Sr2Re6S11 (R-3c) (at 300 K) was studied in DFT-r2SCAN, where its lattice thermal conductivity equals 2.0 W/(m K), its isotopically pure lattice thermal conductivity equals 2.0 W/(m K), its lattice thermal conductivity in 100 nm grains equals 1.3 W/(m K), its lattice thermal diffusivity equals 1.1 mm²/s, its isochoric heat capacity equals 1.83 MJ/(m³ K) and its heat capacity weighted anharmonic linewidth percent of frequency equals 1.0.